- Ba$_2$Hf$_3$Se$_8$ (C2/m, monoclinic): r²SCAN+SOC spin-splitting energy ΔE (VB) 0.00 meV, valence-band linear Rashba/Dresselhaus spin-splitting coefficient 0.00 eV Å, energy separation of the spin-split conduction bands 0.00 meV, spin-splitting coefficient α for conduction electrons 0.00 eV Å
- FeCoB$_2$ (Pmn2$_1$, orthorhombic): r2SCAN interband part of Im ε(ω) at a photon energy of 3 eV 12, interband part of Im ε(ω) at a photon energy of 5 eV 11
- Mn$_2$NbO$_3$(PO$_4$) (Cm, monoclinic): r²SCAN+U volume 12.8 Å³ per atom
- Rb$_2$Li$_2$PaS$_4$ (C2/m, monoclinic): r²SCAN+rVV10 average Bader charge of Rb 0.81 e, average Bader charge of Li 0.87 e, average Bader charge of Pa 2.22 e, average Bader charge of S -1.39 e
- KNaCl$_2$ (R$\bar{3}$m, rhombohedral): r²SCAN+rVV10 K 3p orbital occupancy per atom 6.0, mean energy of the filled potassium 3p states measured from the valence band edge -10.91 eV, Cl 3p orbital occupancy per atom 5.8, mean energy of the filled chlorine 3p states measured from the valence band edge -0.63 eV
- CaP$_3$ (C2/m, monoclinic): r2SCAN volume 20.4 Å³ per atom
- K$_2$MgCr$_2$O$_8$·2H$_2$O (P$\bar{1}$, triclinic): r2SCAN stiffness matrix element C$_{24}$ 8.9 GPa, stiffness matrix element C$_{25}$ 0.4 GPa, stiffness matrix element C$_{26}$ 11.0 GPa, stiffness matrix element C$_{34}$ 6.0 GPa, stiffness matrix element C$_{35}$ -4.5 GPa, stiffness matrix element C$_{36}$ 2.3 GPa
- PbIn$_2$Br$_4$ (C2/m, monoclinic): r²SCAN+rVV10 calculated minimum direct band gap 1.09 eV, calculated band gap including spin-orbit coupling 0.89 eV
- La$_3$Ir (Cmcm, orthorhombic): r2SCAN cohesive energy including spin-orbit coupling 4.96 eV atom⁻¹
- GeSi$_2$H (P$\bar{3}$m1, trigonal): r²SCAN+rVV10 formation enthalpy 0.04 eV atom⁻¹
- K2EuBe2F8 (R-3m): HSE06 calculated minimum direct band gap 3.79 eV
- Sr$_2$GaNbO$_6$ (C2/m, monoclinic): r2SCAN O 2p orbital occupancy per atom 5.0, mean energy of the filled oxygen 2p states measured from the valence band edge -2.01 eV